First-principles data

Within HSE06 on r2SCAN+rVV10 geometries, wurtzite AlN doped with 8.33% B on the cation sites, with the dopants aligned in continuous columns along the c axis (free of stress, Al44B4N48 per cell, easiest unconstrained route found for 180° polarization switching in 48 formula units) (remark: not checked against measurements) is found to have an energy barrier for polarization reversal of 84.3 meV per formula unit.
Within r2SCAN meta-GGA, polar o-Hf0.5Zr0.5O2 with 6.25% of the cations replaced by Fe and 1.56% of the O sites left vacant as compensation (zero stress, one Hf15Zr15Fe2O63 SQS supercell, coherent switching, oxygen moving across the cation planes, Pbcm pathway) (remark: not checked against measurements) is found to have an energy barrier for polarization reversal of 146.4 meV per formula unit, an energy of the switched state referenced to the as-built state, dopants staying on the same sites of 4.7 meV per formula unit and a switched charge density along c divided by two (P_s) of 70.2 μC/cm2.
Ge-doped wurtzite Al0.67Sc0.33N with Ge on 18.8% of cation sites and charge-compensating vacancies on 6.25% of cation sites (zero stress, one Al20Sc16Ge9N48 SQS supercell, best unconstrained minimum-energy path found for switching 48 f.u.) was studied in HSE06 on r2SCAN+rVV10 geometries (remark: not checked against measurements), where its energy barrier for polarization reversal equals 48.8 meV per formula unit.
wurtzite ZnO with Be on 16.7% of the cation sites (stress-free, one quasi-random Zn40Be8O48 cell, lowest unconstrained path found for polarization reversal in 48 formula units) was studied in r2SCAN+rVV10 (remark: not checked against measurements), where its energy barrier for polarization reversal equals 57.1 meV per formula unit.
Within HSE06 on r2SCAN+rVV10 geometries, wurtzite AlN with Zn on 8.33% of the cation sites and Si on 8.33% of the cation sites ((0001) film at 0% biaxial strain, one quasi-random Al40Zn4Si4N48 cell, lowest unconstrained path found for polarization reversal in 48 formula units) (remark: not checked against measurements) is found to have an energy barrier for polarization reversal of 87.3 meV per formula unit.
wurtzite GaN with Yb on 8.33% of the cation sites (stress-free, one quasi-random Ga44Yb4N48 cell, lowest unconstrained path found for polarization reversal in 48 formula units) was studied in r2SCAN meta-GGA (remark: not checked against measurements), where its energy barrier for polarization reversal equals 98.1 meV per formula unit.
Within r2SCAN meta-GGA, oxygen-doped wurtzite Al0.75Sc0.25N (6.25% of the anion sites) with 2.08% compensating cation vacancies (zero stress, one Al35Sc12N45O3 SQS supercell, best unconstrained minimum-energy path found for switching 48 f.u.) (remark: not checked against measurements) is found to have an energy barrier for polarization reversal of 69.1 meV per formula unit.
polar o-Hf0.5Zr0.5O2 with 6.25% of the cations replaced by Gd and 1.56% of the O sites left vacant as compensation (film orientation (111), biaxial strain 0%, one Hf15Zr15Gd2O63 SQS, switching path: uniform, polar ↔ spacer layer swap) was studied in DFT-LDA (remark: not checked against measurements), where its energy barrier for polarization reversal equals 42.2 meV per formula unit, its energy of the switched state referenced to the as-built state, dopants staying on the same sites equals 19.6 meV per formula unit and its switched charge density along c divided by two (P_s) equals 50.8 μC/cm2.
Within DFT (PBEsol), ZrO2 (polar orthorhombic, Pca2_1) with Al on 6.25% of cation sites and O-site vacancies of which 1.56% of O sites are compensating and 1.56% uncompensated (zero stress, single Zr30Al2O62 SQS cell, homogeneous polarization switching with polar and spacer layers interchanged) (remark: not checked against measurements) is found to have an energy barrier for polarization reversal of 47.6 meV per formula unit, an energy of the switched state referenced to the as-built state, dopants staying on the same sites of 42.7 meV per formula unit and a switched charge density along c divided by two (P_s) of 45.0 μC/cm2.
Within r2SCAN meta-GGA, polar orthorhombic (Pca21) Hf0.5Zr0.5O2 with Y on 3.12% of the cation sites, Gd on 3.12% of the cation sites and compensating vacancies on 1.56% of the O sites (stress-free, one quasi-random Hf15Zr15YGdO63 cell, uniform polarization reversal with the polar and spacer layers swapping roles) (remark: not checked against measurements) is found to have an energy barrier for polarization reversal of 48.1 meV per formula unit, an energy of the switched state referenced to the as-built state, dopants staying on the same sites of 15.9 meV per formula unit and a switched charge density along c divided by two (P_s) of 46.4 μC/cm2.
Within HSE06 on r2SCAN+rVV10 geometries, wurtzite Al0.75Sc0.25N with Mg on 4.17% of the cation sites and O on 4.17% of the anion sites (stress-free, one quasi-random Al34Sc12Mg2N46O2 cell, lowest unconstrained path found for polarization reversal in 48 formula units) (remark: not checked against measurements) is found to have an energy barrier for polarization reversal of 70.3 meV per formula unit.
Within HSE06 on r2SCAN+rVV10 geometries, Li and In co-doped wurtzite ZnO (8.33% and 8.33% of cation sites, respectively) (zero stress, single Zn40Li4In4O48 SQS, homogeneous polarization switching via the nonpolar h-BN-like phase) (remark: not checked against measurements) is found to have an energy barrier for polarization reversal of 83.5 meV per formula unit.
Within r2SCAN meta-GGA, ZrO2 (Pca2₁) doped with Ge at 6.25% of the cation sublattice ((111) layer under equibiaxial strain of -2%, one Zr30Ge2O64 special quasi-random cell, domain-wall-free switching through Pbcm with oxygen displaced across the cation layers) (remark: not checked against measurements) is found to have an energy barrier for polarization reversal of 134.1 meV per formula unit, an energy of the switched state referenced to the as-built state, dopants staying on the same sites of -9.4 meV per formula unit and a switched charge density along c divided by two (P_s) of 77.3 μC/cm2.
Within HSE06 on r2SCAN+rVV10 geometries, wurtzite Al0.67Sc0.33N alloyed with Ga at 16.7% of the cation sites ((0001) thin film, in-plane biaxial strain 0%, one Al24Sc16Ga8N48 quasirandom supercell, homogeneous ferroelectric switching along the path through the planar h-BN-like configuration) (remark: not checked against measurements) is found to have an energy barrier for polarization reversal of 268.1 meV per formula unit.
wurtzite Al0.75Sc0.25N alloyed with Lu at 2.08% of the cation sites (zero stress, single Al35Sc12LuN48 SQS, homogeneous polarization switching via the nonpolar h-BN-like phase) was studied in HSE06 on r2SCAN+rVV10 geometries (remark: not checked against measurements), where its energy barrier for polarization reversal equals 117.2 meV per formula unit.
wurtzite ZnO alloyed with Mg at 50% of the cation sites ((0001) layer, -3% biaxial strain, one quasi-random Zn24Mg24O48 structure, lowest polarization-inversion path found with no constraint on the path, 48 formula units) was studied in DFT-LDA (remark: not checked against measurements), where its energy barrier for polarization reversal equals 67.4 meV per formula unit.